Calculated properties

At the DFT (r2SCAN) level, Zn2PdSr (R-3m) shows a N_4d(EF) of Sr in states/(eV·Sr atom) of 0.57, a N_4d(EF) of Pd in states/(eV·Pd atom) of 0.11 and a N_3d(EF) of Zn in states/(eV·Zn atom) of 0.008.
At the DFT (r2SCAN) level, Ga4Zn3CuCa2 (P-4m2) shows a N_3d(EF) of Ca in states/(eV·Ca atom) of 0.39, a N_3d(EF) of Cu in states/(eV·Cu atom) of 0.14, a N_3d(EF) of Zn in states/(eV·Zn atom) of 0.015, a N_4s(EF) of Ga in states/(eV·Ga atom) of 0.053 and a N_4p(EF) of Ga in states/(eV·Ga atom) of 0.51.
At the DFT (r2SCAN) level, PbAu2Rb2 (C2/c) shows a N_5d(EF) of Au in states/(eV·Au atom) of 0.041, a N_6s(EF) of Pb in states/(eV·Pb atom) of 0.027 and a N_6p(EF) of Pb in states/(eV·Pb atom) of 0.56.
At the DFT (r2SCAN) level, Sr3Zn2In4 (C2/m) shows a N_4d(EF) of Sr in states/(eV·Sr atom) of 0.43, a N_3d(EF) of Zn in states/(eV·Zn atom) of 0.008, a N_5s(EF) of In in states/(eV·In atom) of 0.021 and a N_5p(EF) of In in states/(eV·In atom) of 0.48.
According to DFT (r2SCAN), RhCo2Ti5Zr2 (P4/mbm) has a N_4d(EF) of Zr in states/(eV·Zr atom) of 1.07, a N_3d(EF) of Ti in states/(eV·Ti atom) of 0.88, a N_3d(EF) of Co in states/(eV·Co atom) of 0.37 and a N_4d(EF) of Rh in states/(eV·Rh atom) of 0.26.
According to DFT (r2SCAN), Zn8Cu5 (I-43m) has a N_3d(EF) of Cu in states/(eV·Cu atom) of 0.042 and a N_3d(EF) of Zn in states/(eV·Zn atom) of 0.004.
At the DFT (r2SCAN) level, Sn3Rh4La2As (P-4m2) shows a N_5d(EF) of La in states/(eV·La atom) of 0.69, a N_4f(EF) of La in states/(eV·La atom) of 0.072, a N_4d(EF) of Rh in states/(eV·Rh atom) of 0.44, a N_5s(EF) of Sn in states/(eV·Sn atom) of 0.035, a N_5p(EF) of Sn in states/(eV·Sn atom) of 0.40 and a N_4s(EF) of As in states/(eV·As atom) of 0.023.
According to DFT (r2SCAN), Ag6ZnIn3 (P21/m) has a N_4d(EF) of Ag in states/(eV·Ag atom) of 0.044, a N_3d(EF) of Zn in states/(eV·Zn atom) of 0.005, a N_5s(EF) of In in states/(eV·In atom) of 0.10 and a N_5p(EF) of In in states/(eV·In atom) of 0.40.
At the DFT (r2SCAN) level, Ba6MgAg2 (Immm) shows a N_5d(EF) of Ba in states/(eV·Ba atom) of 0.91 and a N_4d(EF) of Ag in states/(eV·Ag atom) of 0.020.
According to DFT (r2SCAN), Mn2Pd6Ag (C2/m) has a N_3d(EF) of Mn in states/(eV·Mn atom) of 0.10, a N_4d(EF) of Pd in states/(eV·Pd atom) of 0.40 and a N_4d(EF) of Ag in states/(eV·Ag atom) of 0.048.
At the DFT (r2SCAN) level, Y6Ge2PS3 (C2/m) shows a N_4d(EF) of Y in states/(eV·Y atom) of 0.27, a N_4s(EF) of Ge in states/(eV·Ge atom) of 0.001, a N_4p(EF) of Ge in states/(eV·Ge atom) of 0.13, a N_3p(EF) of P in states/(eV·P atom) of 0.048 and a N_3p(EF) of S in states/(eV·S atom) of 0.041.
According to DFT (r2SCAN), Sr2AgAu3 (Cm) has a N_4d(EF) of Sr in states/(eV·Sr atom) of 0.32, a N_4d(EF) of Ag in states/(eV·Ag atom) of 0.023 and a N_5d(EF) of Au in states/(eV·Au atom) of 0.038.
At the DFT (r2SCAN) level, AlV15 (Pm-3m) shows a N_3d(EF) of V in states/(eV·V atom) of 0.90 and a N_3p(EF) of Al in states/(eV·Al atom) of 0.37.
At the DFT (r2SCAN) level, Ac4CeN5 (I4) shows a N_5d(EF) of Ce in states/(eV·Ce atom) of 0.062, a N_4f(EF) of Ce in states/(eV·Ce atom) of 3.16, a N_6d(EF) of Ac in states/(eV·Ac atom) of 0.10, a N_5f(EF) of Ac in states/(eV·Ac atom) of 0.018 and a N_2p(EF) of N in states/(eV·N atom) of 0.015.
According to DFT (r2SCAN), Pd5AgSe8 (F-43m) has a N_4d(EF) of Ag in states/(eV·Ag atom) of 0.089, a N_4d(EF) of Pd in states/(eV·Pd atom) of 0.43 and a N_4p(EF) of Se in states/(eV·Se atom) of 0.42.
According to DFT (r2SCAN), WNb2Ta3 (Imma) has a N_5d(EF) of Ta in states/(eV·Ta atom) of 0.87, a N_4d(EF) of Nb in states/(eV·Nb atom) of 1.14 and a N_5d(EF) of W in states/(eV·W atom) of 0.76.